Calculated properties

transition-state theory on RPBE//r2SCAN+rVV10 run on slab of Si(111) whose top-layer atoms are each capped with one H, etch step (*Si)3Si(OH) + H2O(g) → (*Si)2Si(OH)2 + *SiH (H2O breaking the Si-Si back bond), 1.15 nm² supercell (remark: r2SCAN+rVV10 missed its lab check on barriers) finished: log10 of the rate of crossing the barrier in s⁻¹ (from the gas at 1 Torr, per free site, 25 °C) = -31.8, log10 of the rate of crossing the barrier in s⁻¹ (from the gas at 1 Torr, per free site, 250 °C) = -17.3, log10 of the rate of crossing the barrier in s⁻¹ (from the gas at 1 Torr, per free site, 600 °C) = -9.5
transition-state theory on RPBE//r2SCAN+rVV10 run on α-quartz SiO2(0001) with 9.7 geminal silanols per nm², etch step (*O)2Si(OH)2 + HCOOH(g) → (*O)Si(OCHO)(OH)2 + *OH (HCOOH breaking the Si-O back bond), 1.44 nm² cell (remark: r2SCAN+rVV10 missed its lab check on barriers) finished: log10 of the rate of crossing the barrier in s⁻¹ (from the gas at 1 Torr, per free site, 25 °C) = -41.4, log10 of the rate of crossing the barrier in s⁻¹ (from the gas at 1 Torr, per free site, 250 °C) = -23.6, log10 of the rate of crossing the barrier in s⁻¹ (from the gas at 1 Torr, per free site, 600 °C) = -14.0, log10 of the rate constant of crossing the barrier in s⁻¹ (from the adsorbed state, 25 °C) = -33.6, log10 of the rate constant of crossing the barrier in s⁻¹ (from the adsorbed state, 250 °C) = -14.3